[r²SCAN+rVV10] Ni4Sc3Ge4 [Immm, No. 71], Si substituting for Ge (SiGe) (9-fold site), substitution level 1/12: substitution energy = -0.04 eV
[HSE06] YZnGa3 [I4mm]: density of states within about 0.2 eV of the Fermi level = 0.178 states/eV per atom
[PBEsol] GaTi2Ge3, (010) surface slab, about 11 Å thick, orientation given in the ordered crystal's axes, with zirconium in place of the outermost titanium: work function = 4.35 eV
[BEEF-vdW] CaAuZn2 [Cmcm], (001) surface, 10.2 Å film: work function = 4.01 eV
[PBEsol] Zn5Pd [Amm2, No. 38]: density of states within about 0.2 eV of the Fermi level = 0.264 states/eV per atom
[r²SCAN+D3(BJ)-ATM] Sn3ZnMg4 [P4/mmm, No. 123], (110) facet, thickness t = 9.1 Å: surface energy = 0.66 J/m2
[SevenNet-0+D3(BJ) (machine-learned potential)] MgOsO4 [Cmmm] (remark: without LO-TO splitting): top optical phonon = 792 cm-1
[r2SCAN] PtCoFe2 [I-4m2, No. 119]: lattice constant a = 3.635 Å, lattice constant c = 7.718 Å
[r2SCAN] Al3Ni2Mn, (110) surface slab, thickness ~8 Å, Zn replacing the outermost Al atoms (remark: doubtful): work function = 4.65 eV
[PET-OMat-S (machine-learned potential)] Pt4Co [I4/mmm, No. 139], neutral Pt on the Co site (PtCo), 25-atom cell, Co-rich growth conditions: defect formation energy = 0.42 eV
[PET-OMat-S (machine-learned potential)] Ni7Ge [P-6m2, No. 187]: energy of formation = -0.10 eV/atom
[PBEsol] Al5Mn2V [I4/mmm, No. 139], (100) facet, thickness t = 9.5 Å: work function = 4.53 eV
[HSE06] CuPbF4 [C2/m, No. 12], (100) facet, thickness t = 11.7 Å: net moment = 0.17 μB/atom
[MS0] TiSc4As5, (100) surface slab, t_film ≈ 8 Å, surface ∥ parent {310}_cubic: work function = 3.93 eV
[r²SCAN0] Ag2MgGeS4 [Pmn21, No. 31]: calculated widest gap near the Fermi level = 3.260 eV, calculated gap between filled and empty levels = 3.260 eV
[r2SCAN] D022 Pd3Nb [I4/mmm, No. 139], Ti substituting for Pd (TiPd) (site 2 of 2), substitution level 1/27: lattice constant a = 3.903 Å, lattice constant c = 8.063 Å, mean distance from the doped site to its 12 nearest neighbours = 2.789 Å, change in volume per atom = 0.549 %
[HSE06] Ti [P6/mmm], Sc substituting for Ti (14-fold site), 1 in 36 (remark: doubtful: it includes the strain energy of another functional's geometry): substitution energy = 0.28 eV
[HSE06] MoNb2HfC4 [C2/m, No. 12]: calculated band gap = 0.00 eV
[HLE17] CsBH4 [F-43m, No. 216], (001) facet, thickness t = 14.4 Å: electron affinity = 0.99 eV
[LDA] RhIrTi4 [P4/mmm, No. 123], (101) facet, thickness t = 11.6 Å: calculated band gap = 0.00 eV
[HSE06] GaNi4V [P-1, No. 2]: density of states within about 0.4 eV of the Fermi level = 0.497 states/eV per atom
[HSE06] VNb3Ta2N6 [P-6m2, No. 187], W substituting for Nb (W_Nb) (site 2 of 2), substitution level 1/12: density of states within about 0.4 eV of the Fermi level = 0.142 states/eV per atom
[PBEsol] Al3Ni2IrY3 [P-62m, No. 189]: elastic constant C33 = 138.1 GPa, elastic constant C44 = 52.15 GPa, Poisson's ratio (Hill average) = 0.354, longitudinal speed of sound in a polycrystal = 4.792 km/s, transverse speed of sound in a polycrystal = 2.279 km/s, elastic Debye temperature = 290.4 K
[PET-OMat-S (machine-learned potential)] Zn2Mg2BaGe2 [R-3m, No. 166], (11-20) facet, thickness t = 8.9 Å: surface energy = 0.46 J/m2